Computed values

r2SCAN+rVV10 run on MgHf3N4 (100) surface [No. 221] finished: surface energy = 1.9 J/m²
the study of doping limits (r2SCAN+rVV10, against HSE06's band edges) run on YBiTe3 [No. 160] finished: n-type doping limit below the conduction-band bottom = 0.42 eV, p-type doping limit above the valence-band top = -0.01 eV